Relaxed structures from a DFT study of a free-standing (101) film of 6 cation layers cut from tetragonal (P42/nmc) Hf0.5Zr0.5O2; indexed on a 3.6 × 3.6 × 5.2 Å cell, Hf and Zr in alternate planes, bare, doped with 1 Mg for Hf and 1 O vacancy per 45 Å² cell

They can include metastable forms, forms that only their symmetry keeps from distorting, and reference structures, such as a clean host or a free molecule. Many lattices were held, and may come from another functional. Learned potentials proposed many of the starting structures, and made any amorphous part.

A film (11 Hf, 1 Mg, 47 O and 12 Zr atoms), relaxed in r2SCAN+rVV10:
71
Lattice="7.1594 0 0 3.5797 6.2971 0 0 0 30.7" pbc="T T F"
O 7.678 6.076 7.011
O 7.19 0.349 7.09
O 5.178 3.595 7.227
O 8.971 3.574 7.625
Zr 5.251 1.187 7.868
Hf 6.939 4.459 7.973
Hf 3.587 4.714 8.02
Zr 1.488 1.519 8.193
O 5.388 5.788 8.69
O 3.533 1.728 8.811
O 6.88 2.404 8.757
O 9.426 5.984 9.148
O 4.025 4.077 9.918
O 7.195 4.624 9.984
O 1.502 1.535 10.295
O 5.351 1.666 10.928
Hf 3.369 2.406 10.923
Zr 5.266 5.618 10.861
Hf 7.061 2.746 11.02
Zr 8.741 5.824 11.116
O 8.956 3.787 11.613
O 3.306 0.374 11.671
O 3.561 5.992 11.815
O 5.859 4.063 12.089
O 7.62 2.081 12.895
O 3.615 2.627 12.961
O 8.684 5.85 13.29
Zr 8.866 3.633 13.81
Hf 6.952 0.427 13.918
O 5.373 5.987 13.9
Hf 3.513 0.754 14.016
Zr 5.175 3.841 14.084
O 5.391 1.815 14.599
O 3.328 4.68 14.645
O 7.156 4.014 14.777
O 2.297 2.087 15.071
O 4.067 0.1 15.885
O 7.203 0.648 15.938
O 5.121 3.867 16.261
Zr 5.306 1.656 16.808
O 8.963 4.015 16.864
Hf 6.971 4.73 16.889
Hf 3.52 5.071 16.967
Zr 1.622 1.886 17.06
O 5.418 6.134 17.527
O 6.933 2.702 17.612
O 3.596 2.028 17.778
O 5.913 0.105 18.055
O 4.047 4.444 18.847
O 7.203 4.961 18.936
O 1.571 1.894 19.254
Zr 5.31 5.986 19.674
O 5.404 2.01 19.853
Hf 3.429 2.75 19.919
Hf 7.129 3.11 20.028
Zr 8.825 6.155 20.055
O 9.064 4.112 20.459
O 3.351 0.628 20.674
O 7.296 0.273 20.777
O 5.69 4.441 20.953
O 3.617 2.814 21.978
O 7.311 2.757 21.999
O 8.862 6.078 22.143
Mg 9.255 4.099 22.501
Hf 7.086 0.785 22.81
Zr 3.651 0.848 22.91
Zr 5.46 3.888 22.915
O 3.836 5.083 23.337
O 1.774 1.229 23.455
O 6.817 5.177 23.518
O 5.434 1.844 23.689

A film (11 Hf, 1 Mg, 47 O and 12 Zr atoms), relaxed in r2SCAN+rVV10:
71
Lattice="7.1594 0 0 3.5797 6.2971 0 0 0 30.4" pbc="T T F"
O 3.633 0.261 6.99
O 7.202 0.262 6.993
O 5.398 3.756 7.183
O 8.98 3.754 7.183
Hf 3.612 4.674 7.819
Hf 7.191 4.675 7.82
Zr 1.802 1.441 7.901
Zr 5.382 1.432 7.901
O 3.602 2.344 8.485
O 7.184 2.348 8.481
O 5.411 5.858 8.724
O 8.986 5.853 8.73
O 3.619 4.465 9.883
O 7.192 4.465 9.886
O 1.814 1.697 10.132
O 5.397 1.698 10.13
Hf 3.605 2.581 10.724
Hf 7.185 2.582 10.722
Zr 5.399 5.699 10.78
Zr 8.978 5.697 10.786
O 3.609 0.29 11.361
O 7.188 0.285 11.367
O 5.401 3.797 11.613
O 8.986 3.799 11.616
O 3.612 2.387 12.809
O 7.191 2.388 12.804
O 5.402 5.946 13.103
O 8.977 5.949 13.115
Hf 3.606 0.522 13.687
Hf 7.193 0.522 13.685
Zr 5.401 3.65 13.688
Zr 8.98 3.648 13.705
O 3.616 4.517 14.293
O 7.185 4.51 14.301
O 1.818 1.767 14.563
O 5.404 1.772 14.568
O 3.58 0.34 15.741
O 7.22 0.341 15.746
O 8.985 3.898 16.031
O 5.396 3.905 16.066
Zr 1.821 1.596 16.643
Zr 5.405 1.654 16.641
Hf 3.606 4.771 16.616
Hf 7.194 4.765 16.625
O 7.207 2.482 17.248
O 3.597 2.466 17.271
O 8.974 6.015 17.405
O 5.407 6.04 17.552
O 3.549 4.617 18.68
O 7.247 4.616 18.697
O 5.41 1.787 18.962
O 1.817 1.837 19.174
Zr 8.989 5.848 19.431
Hf 3.653 2.747 19.635
Hf 7.148 2.752 19.674
Zr 5.411 5.856 19.673
O 5.385 3.907 20.284
O 3.745 0.374 20.375
O 7.071 0.369 20.373
O 8.993 4.119 20.553
O 3.625 2.596 21.678
O 7.21 2.608 21.689
O 5.417 5.944 21.804
Mg 5.153 3.957 22.265
Hf 3.52 0.646 22.51
Zr 7.288 0.66 22.547
Zr 8.96 3.693 22.572
O 3.392 4.902 23.039
O 5.411 1.061 23.092
O 7.534 4.989 23.077
O 1.849 1.67 23.41

A film (11 Hf, 1 Mg, 47 O and 12 Zr atoms), relaxed in r2SCAN+rVV10:
71
Lattice="7.1594 0 0 3.5797 6.2971 0 0 0 30.7" pbc="T T F"
O 6.673 5.995 6.993
O 7.161 0.266 7.073
O 2.013 3.513 7.211
O 5.38 3.493 7.606
Zr 1.94 1.106 7.852
Hf 7.41 4.378 7.956
Hf 3.604 4.632 8.001
Zr 5.702 1.437 8.174
O 7.469 2.322 8.738
O 8.962 5.707 8.673
O 3.659 1.647 8.793
O 4.926 5.901 9.131
O 3.167 3.996 9.9
O 7.155 4.541 9.967
O 5.689 1.453 10.278
Zr 9.085 5.537 10.843
O 1.841 1.585 10.906
Hf 3.822 2.325 10.905
Hf 7.289 2.663 11.004
Zr 5.608 5.742 11.099
O 5.395 3.704 11.598
O 3.885 0.291 11.653
O 3.631 5.909 11.798
O 8.492 3.981 12.07
O 6.736 1.996 12.879
O 3.574 2.543 12.942
O 5.666 5.772 13.276
Zr 5.486 3.551 13.793
Hf 0.237 0.341 13.909
O 8.978 5.906 13.874
Hf 3.682 0.674 13.991
Zr 9.174 3.764 14.062
O 1.8 1.736 14.585
O 3.862 4.592 14.624
O 7.193 3.933 14.761
O 4.903 2.005 15.05
O 3.147 0.027 15.867
O 7.14 0.546 15.93
O 9.224 3.803 16.242
Zr 1.893 1.586 16.771
O 5.388 3.94 16.862
Hf 7.38 4.654 16.875
Zr 5.561 1.795 17.046
Hf 3.659 4.978 16.99
O 7.423 2.611 17.593
O 8.935 6.058 17.562
O 3.589 1.979 17.742
O 1.305 0.035 18.028
O 3.119 4.352 18.87
O 7.161 4.848 18.916
O 5.63 1.831 19.23
Zr 9.014 5.903 19.729
O 1.783 1.983 19.881
Hf 3.785 2.683 19.949
Hf 7.212 3.007 19.972
Zr 5.561 6.13 19.986
O 3.809 0.619 20.492
O 5.317 4.118 20.474
O 7.127 0.064 20.73
O 8.499 4.368 21.08
O 6.628 2.447 21.827
O 3.69 2.827 21.992
O 5.587 6.077 22.148
Zr 5.386 4.09 22.638
Hf 7.247 0.671 22.732
Mg 3.504 0.961 22.707
Zr 8.937 3.996 23.048
O 5.323 0.277 23.103
O 1.581 2 23.484
O 3.679 4.9 23.538
O 7.063 4.317 23.707

A film (11 Hf, 1 Mg, 47 O and 12 Zr atoms), relaxed in r2SCAN+rVV10:
71
Lattice="7.1594 0 0 3.5797 6.2971 0 0 0 30.3" pbc="T T F"
O 3.577 0.238 7.006
O 7.144 0.238 7.006
O 5.37 3.733 7.199
O 8.949 3.731 7.196
Hf 3.579 4.652 7.833
Hf 7.159 4.652 7.833
Zr 1.798 1.418 7.914
Zr 5.377 1.409 7.918
O 3.58 2.323 8.498
O 7.165 2.322 8.498
O 5.364 5.835 8.736
O 8.945 5.829 8.746
O 3.582 4.442 9.899
O 7.153 4.442 9.898
O 1.792 1.671 10.148
O 5.372 1.677 10.145
Hf 3.58 2.559 10.74
Hf 7.163 2.559 10.738
Zr 5.369 5.677 10.791
Zr 8.95 5.667 10.804
O 3.581 0.262 11.379
O 7.158 0.264 11.38
O 5.368 3.774 11.626
O 8.948 3.776 11.636
O 3.579 2.364 12.821
O 7.163 2.366 12.82
O 5.368 5.92 13.11
O 8.95 5.923 13.133
Hf 3.573 0.497 13.689
Hf 7.165 0.501 13.691
Zr 5.369 3.631 13.697
Zr 8.945 3.623 13.743
O 3.59 4.486 14.318
O 7.144 4.492 14.315
O 1.787 1.737 14.583
O 5.376 1.748 14.571
O 3.547 0.323 15.746
O 7.201 0.315 15.751
O 5.369 3.861 16.105
O 8.943 3.887 16.05
Zr 5.365 1.645 16.629
Hf 3.572 4.757 16.642
Zr 1.786 1.501 16.67
Hf 7.155 4.772 16.656
O 3.553 2.408 17.312
O 7.177 2.391 17.33
O 8.945 6.052 17.411
O 5.394 5.985 17.602
O 7.404 4.525 18.676
O 3.367 4.553 18.669
O 5.367 1.803 18.999
O 1.779 1.84 19.285
Zr 8.95 5.852 19.44
Hf 7.113 2.745 19.584
Zr 3.596 2.762 19.588
Mg 5.368 6.026 19.665
O 5.39 4.029 20.262
O 3.775 0.358 20.483
O 6.97 0.369 20.476
O 8.979 4.119 20.689
O 7.015 2.651 21.74
O 3.754 2.648 21.766
O 5.376 5.966 21.878
Zr 5.384 4.003 22.235
Hf 3.525 0.669 22.462
Hf 7.232 0.674 22.457
Zr 8.966 3.725 22.609
O 3.457 4.87 23.103
O 7.304 4.865 23.099
O 5.38 0.906 23.184
O 1.797 1.735 23.294

A film (11 Hf, 1 Mg, 47 O and 12 Zr atoms), relaxed in r2SCAN+rVV10:
71
Lattice="7.1594 0 0 3.5797 6.2971 0 0 0 30.2" pbc="T T F"
O 3.551 0.25 6.996
O 7.132 0.251 6.999
O 5.352 3.745 7.188
O 8.933 3.743 7.186
Hf 3.561 4.663 7.823
Hf 7.142 4.664 7.824
Zr 1.782 1.426 7.903
Zr 5.362 1.424 7.912
O 3.566 2.333 8.489
O 7.147 2.336 8.487
O 5.348 5.843 8.729
O 8.924 5.844 8.734
O 3.557 4.455 9.888
O 7.14 4.454 9.891
O 1.776 1.683 10.134
O 5.357 1.687 10.14
Hf 3.564 2.571 10.73
Hf 7.15 2.571 10.729
Zr 5.354 5.688 10.779
Zr 8.934 5.679 10.796
O 3.561 0.276 11.371
O 7.147 0.274 11.373
O 5.347 3.789 11.615
O 8.931 3.784 11.626
O 3.552 2.378 12.812
O 7.148 2.379 12.809
O 5.354 5.928 13.115
O 8.932 5.934 13.107
Hf 3.562 0.509 13.679
Hf 7.146 0.511 13.679
Zr 8.932 3.623 13.728
Zr 5.353 3.659 13.691
O 3.56 4.504 14.309
O 7.145 4.502 14.308
O 5.353 1.749 14.521
O 1.766 1.756 14.594
O 3.572 0.334 15.74
O 7.128 0.335 15.744
O 5.352 3.859 16.029
O 8.931 3.89 16.11
Zr 5.354 1.605 16.55
Hf 3.584 4.771 16.645
Hf 7.12 4.773 16.649
Zr 1.769 1.552 16.714
O 3.623 2.414 17.312
O 7.077 2.421 17.323
O 5.351 5.956 17.472
O 8.926 6.083 17.509
O 3.456 4.577 18.692
O 7.244 4.578 18.695
O 1.763 1.882 18.928
O 5.366 1.741 19.287
Mg 5.358 5.771 19.476
Zr 8.942 5.859 19.538
Zr 3.523 2.709 19.564
Hf 7.178 2.731 19.567
O 3.42 0.333 20.39
O 7.293 0.316 20.391
O 8.924 3.903 20.392
O 5.37 4.005 20.541
O 7.284 2.583 21.735
O 3.426 2.59 21.755
O 8.934 5.857 21.832
Zr 8.933 3.906 22.348
Hf 3.621 0.596 22.381
Hf 7.091 0.593 22.378
Zr 5.356 3.623 22.468
O 1.776 0.877 23.112
O 3.707 4.8 23.053
O 7.008 4.795 23.056
O 5.358 1.634 23.204

A film (11 Hf, 1 Mg, 47 O and 12 Zr atoms), relaxed in r2SCAN+rVV10:
71
Lattice="7.1594 0 0 3.5797 6.2971 0 0 0 30.6" pbc="T T F"
O 4.108 6.024 7.021
O 3.619 0.299 7.103
O 8.766 3.544 7.237
O 5.4 3.523 7.642
Zr 1.68 1.138 7.876
Hf 3.368 4.409 7.986
Hf 7.176 4.665 8.031
Zr 5.076 1.468 8.208
O 8.976 5.737 8.703
O 7.123 1.675 8.823
O 3.307 2.354 8.77
O 5.854 5.933 9.158
O 7.617 4.026 9.929
O 3.621 4.575 9.997
O 5.089 1.482 10.308
O 1.779 1.614 10.941
Hf 6.956 2.357 10.932
Zr 8.854 5.563 10.879
Hf 3.488 2.695 11.034
Zr 5.168 5.775 11.122
O 5.385 3.737 11.617
O 6.894 0.325 11.683
O 7.145 5.937 11.825
O 2.291 4.01 12.107
O 4.056 2.024 12.903
O 7.203 2.582 12.968
O 5.107 5.794 13.298
Zr 5.292 3.59 13.809
Hf 3.381 0.371 13.924
O 8.96 5.934 13.904
Hf 7.099 0.706 14.01
Zr 8.759 3.789 14.115
O 1.819 1.754 14.607
O 6.909 4.63 14.66
O 3.588 3.948 14.792
O 5.889 2.043 15.07
O 0.459 0.056 15.891
O 3.645 0.591 15.941
O 8.71 3.829 16.288
Zr 1.738 1.561 16.824
O 5.388 3.962 16.882
Hf 3.394 4.677 16.902
Zr 5.226 1.837 17.035
Hf 7.09 5.043 17.014
O 3.375 2.611 17.62
O 9.007 6.11 17.554
O 7.2 2.015 17.802
O 2.298 0.051 18.057
O 7.638 4.427 18.897
O 3.517 4.809 18.937
O 5.209 1.885 19.249
Zr 8.976 5.961 19.686
O 1.828 2.005 19.93
Hf 7.054 2.718 19.872
Zr 3.546 3.014 19.931
Mg 5.439 6.203 20.023
O 5.499 4.13 20.529
O 6.942 0.598 20.738
O 3.865 0.318 20.838
O 9.251 4.391 21.044
O 7.112 2.813 22.047
O 3.863 2.754 22.063
O 5.397 6.091 22.136
Zr 5.466 4.132 22.525
Hf 7.291 0.824 22.745
Hf 3.594 0.771 22.76
Zr 9.058 3.869 22.92
O 3.548 4.99 23.442
O 7.361 4.996 23.407
O 5.452 1.028 23.486
O 1.87 1.856 23.579

A film (11 Hf, 1 Mg, 47 O and 12 Zr atoms), relaxed in r2SCAN+rVV10:
71
Lattice="7.1594 0 0 3.5797 6.2971 0 0 0 30.6" pbc="T T F"
O 6.707 0.122 7.015
O 5.514 4.284 7.217
O 9.072 3.612 7.369
O 3.588 0.347 7.622
Hf 7.301 4.542 8.045
Hf 3.743 4.789 8.026
Zr 5.474 1.107 8.232
Zr 2.079 1.709 8.288
O 7.197 2.399 8.638
O 3.924 2.69 8.772
O 9.058 5.538 9.136
O 4.788 6.18 9.171
O 6.735 4.503 9.965
O 5.508 1.466 10.329
O 2.018 2.059 10.289
Hf 7.25 2.611 10.83
O 3.617 4.526 10.897
Hf 3.881 2.498 11.034
Zr 5.405 5.609 11.19
Zr 9.169 5.803 11.338
O 3.626 0.393 11.597
O 7.321 0.72 11.865
O 5.668 3.431 11.993
O 8.395 3.834 12.027
O 3.484 2.536 13.049
O 5.49 5.746 13.298
O 8.937 5.914 13.392
Hf 3.552 0.615 13.885
Zr 8.997 3.702 14.037
Mg 7.245 0.375 14.068
Zr 5.263 3.681 14.085
O 7.136 4.146 14.645
O 3.562 4.591 14.647
O 1.692 1.727 14.662
O 5.303 1.76 14.736
O 3.495 0.216 15.857
O 7.125 0.374 16.096
O 8.981 3.833 16.315
O 5.284 3.85 16.337
Zr 1.724 1.549 16.834
Zr 5.375 1.561 16.853
Hf 7.135 4.692 16.879
Hf 3.546 4.816 16.886
O 7.129 2.509 17.442
O 3.545 2.299 17.491
O 5.396 5.965 17.738
O 8.838 5.96 17.718
O 3.543 4.545 18.926
O 7.129 4.549 18.962
O 1.717 1.782 19.191
O 5.369 1.786 19.192
Hf 3.538 2.631 19.73
Hf 7.125 2.671 19.805
Zr 5.342 5.771 19.837
Zr 8.889 5.762 19.832
O 3.539 0.416 20.406
O 7.112 0.347 20.451
O 5.357 3.876 20.673
O 8.916 3.868 20.665
O 3.559 2.512 21.798
O 7.148 2.466 21.849
O 5.345 6.039 22.064
O 8.88 6.014 22.055
Hf 7.088 0.552 22.61
Hf 3.525 0.68 22.641
Zr 5.353 3.671 22.753
Zr 8.911 3.664 22.755
O 7.122 4.601 23.392
O 3.547 4.67 23.357
O 1.85 1.786 23.585
O 5.322 1.761 23.556

A film (11 Hf, 1 Mg, 47 O and 12 Zr atoms), relaxed in r2SCAN+rVV10:
71
Lattice="7.1594 0 0 3.5797 6.2971 0 0 0 30.7" pbc="T T F"
O 3.415 1.143 7.021
O 5.23 3.979 7.196
O 7.157 0.538 7.348
O 8.94 3.801 7.414
Zr 5.155 1.633 8.049
Zr 1.743 1.67 8.008
Hf 3.549 4.858 7.979
Hf 7.038 4.631 8.138
O 6.914 2.718 8.703
O 8.514 6.022 8.681
O 5.578 5.919 8.849
O 3.672 2.775 8.967
O 3.42 5.165 9.971
O 1.622 1.76 10.117
O 7.212 4.614 10.313
O 5.441 1.545 10.378
Hf 7.103 2.618 10.927
Zr 5.295 5.802 10.937
Zr 8.862 5.796 10.924
Hf 3.53 2.554 10.992
O 3.393 0.598 11.57
O 5.059 3.832 11.56
O 9.175 3.717 11.735
O 7.318 0.576 11.865
O 7.053 2.994 12.95
O 8.779 5.855 13.031
O 3.663 2.493 13.287
O 5.561 5.666 13.379
Zr 8.923 3.637 13.814
Hf 7.144 0.417 13.896
Zr 5.329 3.618 13.904
Hf 3.62 0.524 13.974
O 1.562 1.653 14.494
O 3.421 4.743 14.479
O 5.608 1.531 14.599
O 7.46 4.725 14.898
O 3.57 0.861 16.036
O 5.254 3.745 16.012
O 7.315 0.307 16.114
O 2.085 3.433 16.312
Mg 5.479 1.35 16.645
Zr 1.743 1.431 16.741
Hf 3.611 4.696 16.713
Zr 7.225 4.498 16.889
O 7.017 2.491 17.387
O 8.915 5.649 17.586
O 5.649 5.765 17.682
O 3.945 4.021 18.622
O 1.904 1.988 18.833
O 5.141 1.549 19.016
O 7.271 4.358 19.156
Hf 7.024 2.31 19.495
O 7.194 0.193 19.674
Zr 5.305 5.341 19.677
Zr 8.806 5.756 19.68
Hf 3.531 2.491 19.907
O 3.338 0.317 20.375
O 5.435 3.487 20.685
O 2.32 4.044 20.775
O 7.672 2.149 21.477
O 5.376 0.109 21.876
O 5.12 5.738 21.893
O 3.66 2.317 22.034
Hf 3.324 0.302 22.449
Zr 9.007 3.446 22.671
Zr 5.221 3.658 22.741
Hf 7.119 0.664 22.755
O 7.221 4.609 23.064
O 3.45 4.552 23.467
O 1.856 1.442 23.555
O 6.007 2.067 23.679

A film (11 Hf, 1 Mg, 47 O and 12 Zr atoms), relaxed in r2SCAN+rVV10:
71
Lattice="7.1594 0 0 3.5797 6.2971 0 0 0 30.8" pbc="T T F"
O 3.254 1.448 6.999
O 5.283 3.867 7.128
O 6.982 0.469 7.271
O 8.884 3.845 7.62
Zr 5.036 1.686 7.924
Zr 1.504 1.565 7.981
Hf 3.606 4.781 8.026
Hf 6.992 4.535 8.226
O 5.428 5.838 8.708
O 6.86 2.57 8.786
O 8.155 6.231 8.808
O 3.982 2.99 9.161
O 3.284 5.477 9.921
O 1.76 1.709 10.015
O 7.024 4.539 10.316
O 5.457 1.562 10.88
Zr 5.216 5.785 10.888
Hf 7.24 2.528 11.01
Zr 8.694 5.753 10.959
Hf 3.563 2.461 11.121
O 9.094 3.653 11.647
O 3.318 0.45 11.674
O 4.698 4.085 11.797
O 0.52 0.767 12.063
O 6.97 3.286 12.904
O 8.929 5.845 13.018
O 3.576 2.4 13.317
Zr 8.896 3.619 13.811
O 5.578 5.695 13.848
Hf 7.219 0.326 14.033
Zr 5.243 3.577 13.984
Hf 3.742 0.433 14.08
O 5.645 1.531 14.603
O 3.393 4.625 14.601
O 1.351 1.839 14.677
O 7.726 4.826 15.047
O 3.586 0.981 16.064
O 5.34 3.745 16.082
O 0.164 0.254 16.19
O 2.119 3.416 16.628
Mg 5.516 1.323 16.714
Hf 3.672 4.654 16.835
Zr 1.755 1.412 16.853
Zr 7.308 4.436 17.009
O 7.033 2.431 17.505
O 8.937 5.696 17.692
O 5.705 5.755 17.764
O 4 4.013 18.742
O 1.934 1.931 18.976
O 5.182 1.544 19.177
O 7.323 4.333 19.234
Hf 7.062 2.295 19.628
O 7.232 0.172 19.789
Zr 5.356 5.354 19.782
Zr 8.848 5.748 19.785
Hf 3.563 2.483 20.023
O 3.392 0.288 20.496
O 5.487 3.507 20.8
O 2.344 4.029 20.884
O 7.699 2.137 21.605
O 5.422 0.093 22.004
O 5.162 5.744 22.012
O 3.704 2.31 22.139
Hf 3.37 0.294 22.571
Zr 9.048 3.439 22.788
Hf 7.156 0.651 22.886
Zr 5.268 3.653 22.854
O 7.262 4.601 23.188
O 3.494 4.544 23.58
O 1.905 1.444 23.675
O 6.04 2.06 23.801

A film (11 Hf, 1 Mg, 47 O and 12 Zr atoms), relaxed in r2SCAN+rVV10:
71
Lattice="7.1594 0 0 3.5797 6.2971 0 0 0 30.6" pbc="T T F"
O 10.241 6.067 6.988
O 3.58 0.342 7.069
O 5.587 3.591 7.202
O 8.953 3.567 7.603
Zr 5.511 1.171 7.858
Hf 3.827 4.453 7.947
Hf 7.178 4.704 7.997
Zr 2.119 1.513 8.164
O 3.883 2.4 8.734
O 5.376 5.784 8.658
O 7.235 1.72 8.787
O 8.493 5.971 9.137
O 6.722 4.065 9.891
O 3.576 4.625 9.96
O 2.108 1.517 10.268
Zr 5.496 5.616 10.826
O 5.41 1.657 10.91
Hf 7.397 2.399 10.893
Hf 3.7 2.742 10.991
Zr 9.189 5.809 11.113
O 8.968 3.77 11.576
O 0.305 0.374 11.656
O 7.201 5.963 11.797
O 4.887 4.065 12.067
O 3.138 2.068 12.865
O 7.146 2.644 12.925
O 9.245 5.829 13.281
Zr 9.045 3.578 13.809
Hf 3.82 0.413 13.882
O 5.395 5.977 13.879
Hf 7.273 0.776 13.999
Zr 5.582 3.859 14.036
O 5.36 1.831 14.51
O 7.427 4.655 14.651
O 3.595 3.994 14.796
O 1.294 2.084 15.057
O 6.696 0.13 15.863
O 3.655 0.585 15.898
O 5.619 3.857 16.246
Zr 5.38 1.69 16.672
Zr 3.716 4.709 16.849
Hf 7.213 5.096 16.885
Mg 1.729 1.888 17.037
O 8.919 3.999 16.984
O 5.307 6.095 17.475
O 3.869 2.613 17.786
O 6.89 2.189 17.913
O 5.017 0.112 17.971
O 6.941 4.74 19.042
O 3.652 4.839 19.086
O 1.816 1.746 19.226
Zr 5.341 6.041 19.564
Hf 3.464 2.815 19.821
Hf 7.221 2.77 19.813
Zr 8.924 5.831 19.825
O 3.773 0.74 20.434
O 6.913 0.734 20.424
O 8.907 3.882 20.482
O 5.343 3.246 20.579
O 5.334 5.849 21.628
O 3.277 2.632 22.004
O 7.405 2.607 22.02
O 8.925 5.82 22.053
Hf 3.459 0.591 22.595
Hf 7.255 0.567 22.598
Zr 5.34 3.613 22.661
Zr 8.914 3.917 22.692
O 5.321 1.675 23.327
O 3.678 4.765 23.379
O 7.005 4.767 23.364
O 1.773 1.134 23.612
